Q: What does transition-state theory on HSE06-D3(BJ)//r2SCAN+rVV10 give for the reaction O-H* + SiCl4 → O-SiCl3* + HCl on methylated amorphous SiO₂ with 2.8 Si-CH₃/nm² and 1.4 OH/nm² (model of SiOCH) (1.45 nm² surface unit cell, gas-phase pressure of 10 Pa) (remark: r2SCAN+rVV10 missed its lab check on sticking probabilities; one patch of a glass that a learned potential made; the slab may have a lower form)?
A: The log₁₀ of the net reaction rate per surface site (s⁻¹) at 150 °C, side reactions ignored is -6.1, the log₁₀ of the net reaction rate per surface site (s⁻¹) at 250 °C, side reactions ignored is -5.0, the log₁₀ of the net reaction rate per surface site (s⁻¹) at 350 °C, side reactions ignored is -4.3 and the log₁₀ of the net reaction rate per surface site (s⁻¹) at 450 °C, side reactions ignored is -3.7.

Q: What does transition-state theory on optB88-vdW//r2SCAN+rVV10 give for the reaction O-H* + MoO2Cl2 → O-MoO2Cl* + HCl at a full inhibitor layer of 2,2,6,6-tetramethyl-3,5-heptanedione (enol) (bound by Hthd + OH* → C11H19O2* + H2O; 1.8 per nm²), less one molecule per cell, on a-Al₂O₃ with an OH site density of 7.2 sites/nm² (1.11 nm² surface unit cell, gas-phase pressure of 10 Pa) (remark: not checked against measurements; one patch of a glass that a learned potential made; the slab has a lower form; with estimated vibrations)?
A: The log₁₀ of the net reaction rate per surface site (s⁻¹) at 250 °C, side reactions ignored is 4.2, the log₁₀ of the net reaction rate per surface site (s⁻¹) at 400 °C, side reactions ignored is 4.2 and the log₁₀ of the net reaction rate per surface site (s⁻¹) at 550 °C, side reactions ignored is 4.1.

Task: estimate the transition-state theory on optB88-vdW//r2SCAN+rVV10 result for the reaction PCl3 → PCl2* + Cl* on a-HfO₂ with an OH site density of 6.7 sites/nm² (1.19 nm² surface unit cell, gas-phase pressure of 10 Pa) (remark: r2SCAN+rVV10 missed its lab check on sticking probabilities; an unconfirmed saddle; one patch of a glass that a learned potential made; other bonds change too; the product can fall back, so it assumes a further step that takes 1 s; with estimated vibrations).
Answer: log₁₀ of the net reaction rate per surface site (s⁻¹) at 150 °C, side reactions ignored 3.7, log₁₀ of the net reaction rate per surface site (s⁻¹) at 250 °C, side reactions ignored 2.8, log₁₀ of the net reaction rate per surface site (s⁻¹) at 350 °C, side reactions ignored 1.6 and log₁₀ of the net reaction rate per surface site (s⁻¹) at 450 °C, side reactions ignored -0.3

Task: estimate the transition-state theory on HSE06-D3(BJ)//r2SCAN+rVV10 result for the reaction N-H* + MoCl5 → N-MoCl4* + HCl at a full inhibitor layer of 1,2-ethanedithiol (bound by ethanedithiol + NH2* → C2H5S2* + NH3; 3.4 per nm²) on non-crystalline Si₃N₄ with 4.3 surface NH₂ and 4.3 surface NH per square nanometer (1.16 nm² surface unit cell, gas-phase pressure of 10 Pa) (remark: not checked against measurements; its edge-sharing tetrahedra may be unusually reactive; one patch of a glass that a learned potential made; the reference layer relaxed to a lower form; the slab has a lower form; with estimated vibrations).
Answer: log₁₀ of the net reaction rate per surface site (s⁻¹) at 250 °C, side reactions ignored -13.0, log₁₀ of the net reaction rate per surface site (s⁻¹) at 400 °C, side reactions ignored -10.6 and log₁₀ of the net reaction rate per surface site (s⁻¹) at 550 °C, side reactions ignored -9.0

Q: What does transition-state theory on r2SCAN+rVV10 give for the reaction Hf(MeCp)2Me(OMe) → C14H19HfO* + H* (by C-H scission; Hf(MeCp)2Me(OMe) = methoxo(methyl)bis(methylcyclopentadienyl)hafnium) at a full inhibitor layer of ethanol (bound by EtOH → C2H5O* + ½ H2; 6.7 per nm²), less one molecule per cell, on bare (110) face of tungsten (1.48 nm² surface unit cell, gas-phase pressure of 10 Pa) (remark: not checked against measurements; a product has no bond to the surface, and might desorb; assumes that the H is carried off; the reference layer relaxed to a lower form; with estimated vibrations)?
A: The log₁₀ of the net reaction rate per surface site (s⁻¹) at 150 °C, side reactions ignored is -18.1, the log₁₀ of the net reaction rate per surface site (s⁻¹) at 250 °C, side reactions ignored is -15.5 and the log₁₀ of the net reaction rate per surface site (s⁻¹) at 350 °C, side reactions ignored is -13.7.

Q: What does transition-state theory on r2SCAN+rVV10 give for the reaction [CH3S]* + Mo(CO)6 → [CH3S]Mo(CO)5* + CO at a full inhibitor layer of methanethiol (bound by MeSH → CH3S* + ½ H2; 7.8 per nm²), less one molecule per cell, on bare (110) face of molybdenum (1.54 nm² surface unit cell, gas-phase pressure of 10 Pa) (remark: not checked against measurements; an upper limit; assumes that the by-product leaves freely; from a constrained structure, not a true saddle; the final products' energy is unknown; the top may be a constrained point on the way into the layer; with estimated vibrations)?
A: The log₁₀ of the net reaction rate per surface site (s⁻¹) at 150 °C, side reactions ignored is -9.6, the log₁₀ of the net reaction rate per surface site (s⁻¹) at 250 °C, side reactions ignored is -8.5 and the log₁₀ of the net reaction rate per surface site (s⁻¹) at 350 °C, side reactions ignored is -7.7.

Q: What does transition-state theory on HSE06-D3(BJ)//r2SCAN+rVV10 give for the reaction O-H* + Mo(NtBu)2(NMe2)2 → O-Mo(NtBu)(NHtBu)(NMe2)2* (Mo(NtBu)2(NMe2)2 = bis(tert-butylimido)bis(dimethylamido)molybdenum) on amorphous TiO2 with 4.1 OH per nm² (1.46 nm² cell, gas at 10 Pa) (remark: r2SCAN+rVV10 missed its lab check on sticking probabilities; one patch of a glass that a learned potential made; the product can fall back, so it assumes a further step that takes 1 s)?
A: The log₁₀ of the net reaction rate per surface site (s⁻¹) at 150 °C, side reactions ignored is 4.2, the log₁₀ of the net reaction rate per surface site (s⁻¹) at 250 °C, side reactions ignored is 1.7, the log₁₀ of the net reaction rate per surface site (s⁻¹) at 350 °C, side reactions ignored is -1.7 and the log₁₀ of the net reaction rate per surface site (s⁻¹) at 450 °C, side reactions ignored is -4.1.

Q: What does transition-state theory on rev-vdW-DF2//r2SCAN+rVV10 give for the reaction Ru(dmbd)(CO)3 → Ru(dmbd)(CO)2* + CO* (Ru(dmbd)(CO)3 = tricarbonyl(2,3-dimethylbutadiene)ruthenium) at a full inhibitor layer of butanal (bound by butanal → C4H7O* + ½ H2; 3.8 per nm²), less one molecule per cell, on bare (0001) face of ruthenium (1.57 nm² surface unit cell, gas-phase pressure of 10 Pa) (remark: not checked against measurements; a higher saddle may lie on the way; an unconfirmed saddle; the inhibitors move aside, over an unknown barrier; the rate leaves out the wait in a deeper state, so may be far too fast; with estimated vibrations)?
A: The log₁₀ of the net reaction rate per surface site (s⁻¹) at 150 °C, side reactions ignored is 4.2, the log₁₀ of the net reaction rate per surface site (s⁻¹) at 250 °C, side reactions ignored is 4.1 and the log₁₀ of the net reaction rate per surface site (s⁻¹) at 350 °C, side reactions ignored is 3.9.

Q: What does transition-state theory on rev-vdW-DF2//r2SCAN+rVV10 give for the reaction CoCp(CO)2 → Co(CO)2* + C5H5* (CoCp(CO)2 = dicarbonyl(cyclopentadienyl)cobalt) on bare TiN(100) (1.16 nm² cell, gas at 10 Pa) (remark: this method missed its lab check on sticking probabilities; a higher saddle may lie on the way; a lower path may exist; the adsorbed molecule has a nearly broken bond; the product can fall back, so it assumes a further step that takes 1 s; the saddle may be that of another motion)?
A: The log₁₀ of the net reaction rate per surface site (s⁻¹) at 150 °C, side reactions ignored is -13.7, the log₁₀ of the net reaction rate per surface site (s⁻¹) at 250 °C, side reactions ignored is -11.1, the log₁₀ of the net reaction rate per surface site (s⁻¹) at 350 °C, side reactions ignored is -9.3 and the log₁₀ of the net reaction rate per surface site (s⁻¹) at 450 °C, side reactions ignored is -8.5.

Task: estimate the transition-state theory on r2SCAN+rVV10 result for the reaction N-H* + Ru(acac)3 → N-Ru(acac)2* + Hacac (Ru(acac)3 = tris(acetylacetonato)ruthenium) on AlN(0001), with NH2 on three in four of the top Al atoms and NH3 on the rest (1.00 nm² cell, gas at 10 Pa) (remark: this method missed its lab check on sticking probabilities; a higher saddle may lie on the way; crowded by its periodic images; the polar slab has an unscreened field).
Answer: log₁₀ of the net reaction rate per surface site (s⁻¹) at 150 °C, side reactions ignored -9.5, log₁₀ of the net reaction rate per surface site (s⁻¹) at 250 °C, side reactions ignored -8.6, log₁₀ of the net reaction rate per surface site (s⁻¹) at 350 °C, side reactions ignored -8.0 and log₁₀ of the net reaction rate per surface site (s⁻¹) at 450 °C, side reactions ignored -7.5

Task: estimate the transition-state theory on optB88-vdW//r2SCAN+rVV10 result for the reaction HfCpCl3 → Hf(C5H5)Cl2* + Cl* (HfCpCl3 = trichloro(cyclopentadienyl)hafnium) at a full inhibitor layer of aniline (bound by aniline → C6H6N* + ½ H2; 5.4 per nm²), less one molecule per cell, on bare Cu(111) (1.48 nm² cell, gas at 10 Pa) (remark: not checked against measurements; the product can fall back, so it assumes a further step that takes 1 s; with estimated vibrations).
Answer: log₁₀ of the net reaction rate per surface site (s⁻¹) at 150 °C, side reactions ignored -18.8, log₁₀ of the net reaction rate per surface site (s⁻¹) at 250 °C, side reactions ignored -15.5 and log₁₀ of the net reaction rate per surface site (s⁻¹) at 350 °C, side reactions ignored -14.6

Task: estimate the transition-state theory on optB88-vdW//r2SCAN+rVV10 result for the reaction Hacac → acac* + H* (by O-H scission; Hacac = acetylacetone (enol)) on bare (0001) face of cobalt (0.84 nm² surface unit cell, gas-phase pressure of 10 Pa) (remark: r2SCAN+rVV10 missed its lab check on sticking probabilities; assumes that the H is carried off; with estimated vibrations).
Answer: log₁₀ of the net reaction rate per surface site (s⁻¹) at 150 °C, side reactions ignored 3.7, log₁₀ of the net reaction rate per surface site (s⁻¹) at 250 °C, side reactions ignored 2.7, log₁₀ of the net reaction rate per surface site (s⁻¹) at 350 °C, side reactions ignored 2.1 and log₁₀ of the net reaction rate per surface site (s⁻¹) at 450 °C, side reactions ignored 1.6

Q: What does transition-state theory on HSE06-D3(BJ)//r2SCAN+rVV10 give for the reaction [C4H10O3P]H* + MoCl5 → [C4H10O3P]MoCl4* + HCl at a full inhibitor layer of butylphosphonic acid (bound by BuPO3H2 + OH* → PC4H10O3* + H2O; 4.5 per nm²), less one molecule per cell, on hydroxylated monoclinic ZrO2(-111), with 4.5 bridging OH per nm² (1.33 nm² cell, gas at 10 Pa) (remark: not checked against measurements; a chelated product may be lower; an unconfirmed saddle; the reference layer relaxed to a lower form; the separated products may be too high; with estimated vibrations)?
A: The log₁₀ of the net reaction rate per surface site (s⁻¹) at 250 °C, side reactions ignored is -2.3, the log₁₀ of the net reaction rate per surface site (s⁻¹) at 400 °C, side reactions ignored is -2.0 and the log₁₀ of the net reaction rate per surface site (s⁻¹) at 550 °C, side reactions ignored is -1.7.